Computed values

## PbFCl-type YSF
r2SCAN meta-GGA results
F-site V_zz: 1.52 ×10²¹ V/m²
electric field gradient asymmetry η at the fluorine nucleus: 0.00

## AgPt₃Sc₄ in R3̄m, No. 166
r2SCAN meta-GGA results
Sc 3d orbital occupancy per atom: 1.8
scandium 3d band centre (filled states only, Fermi level at zero): -2.78 eV
Pt 5d orbital occupancy per atom: 9.0
platinum 5d band centre (filled states only, Fermi level at zero): -3.82 eV
Ag 4d orbital occupancy per atom: 9.7
silver 4d band centre (filled states only, Fermi level at zero): -5.65 eV

## CrZnMg₁₄O₁₆ in Pmmm, No. 47
r2SCAN+U results
volume magnetization μ_0M: 0.15 T

## ordered Rb₀.₅Li₀.₅ReO₄ in C2/m, No. 12
r2SCAN meta-GGA results
average Bader charge of Rb: 0.93 e
average Bader charge of Li: 0.92 e
average Bader charge of Re: 2.92 e
average Bader charge of O: -0.96 e